Simulation summary

We ran r2SCAN on HSE06 geometries on the In_Ga–Mn_Ga center in wurtzite gallium nitride (P6₃mc) (charge -1, spin 5/2, about Cs symmetry, nucleus: Ga with 4 N at 1.90 to 1.96 Å, 3.16 Å from the atom with the most spin, mean of 2 alike) and found that its quadrupole coupling eQVzz/h of ⁶⁹Ga is -12.2 MHz and its net spin on the atom (in its Voronoi cell) is 0.012 electrons.